First-principles data

tungsten platinum germanide (WPt2Ge3) in No. 26, neutral native Ge interstitial (Ge_i), 24-atom simulation cell, with respect to the elemental phases | DFT-r2SCAN | formation enthalpy: 5.13 eV
Ga6P5Sb in No. 8, neutral Ga on the P site (Ga_P) (site 3 of 3), 36-atom simulation cell, with respect to the elemental phases | SevenNet-l3i5 (machine-learned potential) | formation enthalpy: 0.88 eV
zirconium titanium nitride (Zr4Ti3N7) in No. 2, neutral Ti on the Zr site (Ti_Zr) (site 1 of 2), 28-atom simulation cell, with respect to the elemental phases | DFT-HSE06 (remark: doubtful: it includes the strain energy of another functional's geometry) | formation enthalpy: 0.34 eV
Li-Sr-Bi compound LiSrBi in No. 62, neutral Bi monovacancy (V_Bi), 24-atom simulation cell, with respect to the elemental phases | MACE-MPA-0+D3(BJ) (machine-learned potential) | formation enthalpy: 3.50 eV
hafnium titanium tungsten germanide (HfTiWGe6) in No. 3, neutral Ti on the W site (Ti_W), 36-atom simulation cell, with respect to the elemental phases | MS0 (remark: doubtful: it includes the strain energy of another functional's geometry) | formation enthalpy: -1.60 eV
Y5Sc3 in P4mm, neutral Y interstitial, 32-atom cell, Y-rich | r²SCAN+rVV10+SOC (remark: doubtful: it includes the strain energy of another functional's geometry) | formation enthalpy: 1.18 eV
thallium tin sulfide (Tl2Sn2S3) in No. 15, neutral Sn monovacancy (V_Sn), 28-atom simulation cell, with respect to the elemental phases | DFT-r2SCAN | formation enthalpy: 1.43 eV
calcium yttrium zirconium phosphide (CaY2ZrP4) in No. 10, neutral Y monovacancy (V_Y) (site 1 of 2), 32-atom simulation cell, with respect to the elemental phases | DFT-HSE06 (remark: doubtful: it includes the strain energy of another functional's geometry) | formation enthalpy: 7.27 eV
Sr-Pd-Ag compound SrPdAg4 in No. 216, neutral Ag monovacancy (V_Ag), 24-atom simulation cell, with respect to the elemental phases | PET-OMAD-S (machine-learned potential) | formation enthalpy: 0.74 eV
Chevrel-phase Mo6YS8 in No. 148, neutral Y on the Mo site (Y_Mo), 30-atom simulation cell, with respect to the elemental phases | DFT-HSE06 (remark: doubtful: it includes the strain energy of another functional's geometry) | formation enthalpy: -0.63 eV
Zr-Ta-Al compound ZrTa2Al4 in No. 139, neutral Ta monovacancy (V_Ta), 28-atom simulation cell, with respect to the elemental phases | MACE-MPA-0 (machine-learned potential) | formation enthalpy: 1.89 eV
La3FeAl3Si2 in P31m, neutral Al vacancy, 27-atom cell, from the pure elements | r²SCAN+rVV10 (remark: doubtful: the cells may be in different spin or electronic states, so their differences needn't come from the stated change) | formation enthalpy: 0.82 eV
indium aluminum phosphide (InAl5P6) in No. 21, neutral P monovacancy (V_P) (next to 3 Al and 1 In), 24-atom simulation cell, with respect to the elemental phases | DFT-r2SCAN | formation enthalpy: 3.98 eV
V-Rh compound V3Rh5 in No. 38, neutral vanadium monovacancy (v_V) (site 2 of 3), 32-atom supercell, Rh-rich conditions | DFT-HSE06 (remark: doubtful: it includes the strain energy of another functional's geometry) | formation enthalpy: -1.57 eV
hafnium titanium aluminum carbide (HfTi5AlC3) in No. 160, neutral Ti on the Al site (Ti_Al), 40-atom simulation cell, with respect to the elemental phases | SOGGA11 (remark: doubtful: it includes the strain energy of another functional's geometry) | formation enthalpy: 1.39 eV
zirconium niobium carbide (Zr5NbC6) in No. 12, neutral C monovacancy (V_C) (site 2 of 2), 36-atom simulation cell, with respect to the elemental phases | rev-vdW-DF2 (remark: doubtful: it includes the strain energy of another functional's geometry) | formation enthalpy: 1.13 eV
hafnium tin platinum sulfide (HfSn2PtS8) in No. 156, neutral Sn on the S site (Sn_S) (site 7 of 8), 36-atom simulation cell, with respect to the elemental phases | SevenNet-l3i5 (machine-learned potential) (remark: doubtful: it includes the strain energy of another functional's geometry) | formation enthalpy: 1.16 eV
Ta-Mn-Co compound Ta2MnCo in No. 123, neutral Mn monovacancy (V_Mn), 32-atom simulation cell, with respect to the elemental phases | PET-OMat-S (machine-learned potential) | formation enthalpy: 1.87 eV
Zr2Mn2CGe2 in No. 139, neutral Mn monovacancy (V_Mn), 35-atom simulation cell, with respect to the elemental phases | DFT-r2SCAN | formation enthalpy: 1.72 eV
iron aluminum germanide (Fe6AlGe) in No. 187, neutral Fe monovacancy (V_Fe) (site 1 of 2), 24-atom simulation cell, with respect to the elemental phases | DFT-PBEsol | formation enthalpy: 1.48 eV
ordered Cd0.5Zn0.5Se0.5Te0.5 in No. 24, neutral Te on the Zn site (Te_Zn), 32-atom simulation cell, with respect to the elemental phases | PET-MAD-S 1.6 (machine-learned potential) | formation enthalpy: 3.15 eV
lanthanum copper phosphide (La2Cu2P3) in No. 2, neutral La monovacancy (V_La) (10-fold site), 28-atom simulation cell, with respect to the elemental phases | DFT-r2SCAN | formation enthalpy: 5.29 eV
scandium zinc gallium oxide (ScZn3GaO6) in No. 160, neutral Zn monovacancy (V_Zn) (site 3 of 3), 33-atom simulation cell, with respect to the elemental phases | DFT-HSE06 (remark: doubtful: it includes the strain energy of another functional's geometry) | formation enthalpy: 7.14 eV
sodium iron bismuth oxide (NaFe2BiO6) in No. 146, neutral Na monovacancy (V_Na), 40-atom simulation cell, with respect to the elemental phases | DFT-PBEsol | formation enthalpy: 3.65 eV
Fe-Pt-Ni compound FePt3Ni12 in No. 139, neutral Ni monovacancy (V_Ni) (next to 2 Fe, 8 Ni and 2 Pt), 32-atom simulation cell, with respect to the elemental phases | DFT-r2SCAN | formation enthalpy: 1.47 eV
cesium gold telluride (CsAuTe) in No. 51, neutral Au on the Cs site (Au_Cs), 24-atom simulation cell, with respect to the elemental phases | DFT-HSE06 | formation enthalpy: 2.28 eV
ordered Sn0.1875Ge0.0625Si0.75 in No. 8, neutral Sn monovacancy (V_Sn) (next to 3 Si and 1 Sn), 32-atom simulation cell, with respect to the elemental phases | DFT-HSE06 (remark: doubtful: it includes the strain energy of another functional's geometry) | formation enthalpy: 0.81 eV
cerium osmium silicide (CeOsSi3) in No. 107, neutral Ce monovacancy (V_Ce), 25-atom simulation cell, with respect to the elemental phases | DFT-HSE06 (remark: doubtful: it includes the strain energy of another functional's geometry) | formation enthalpy: 5.47 eV
indium gallium aluminum antimonide (In2GaAl3Sb6) in No. 6, neutral Ga on the In site (Ga_In) (site 1 of 2), 24-atom simulation cell, with respect to the elemental phases | DFT-PBEsol | formation enthalpy: -0.07 eV
Y-Rh-Ni-Ga compound YRh4NiGa2 in No. 123, neutral Rh monovacancy (V_Rh), 32-atom simulation cell, with respect to the elemental phases | DFT-r2SCAN | formation enthalpy: 1.25 eV
In5Ga2Te5Se2 in P1, neutral Se vacancy (next to 6 In), 42-atom cell, from the pure elements | DFT (LDA) (remark: doubtful: it includes the strain energy of another functional's geometry) | formation enthalpy: 1.70 eV
ordered W0.75Mo0.25Se1.5Te0.5 in No. 44, neutral Mo on the W site (Mo_W) (next to 6 Se), 24-atom simulation cell, with respect to the elemental phases | TM (remark: doubtful: it includes the strain energy of another functional's geometry) | formation enthalpy: -0.41 eV